1. monoclinic P21/c ZrO2 with 12.5% cation-site Eu doping and 3.12% of O sites vacant for charge compensation, stress-free, one quasi-random Zr28Eu4O62 cell: r²SCAN+rVV10 mean Bader charge of Eu 2.21 e, mean Bader charge of Zr 2.67 e, mean Bader charge of O -1.35 e